First-principles data

Co3WSi8 (Cmmm, orthorhombic)
functional: r²SCAN
DOS within ~0.4 eV of E_F: 0.434 states/eV per atom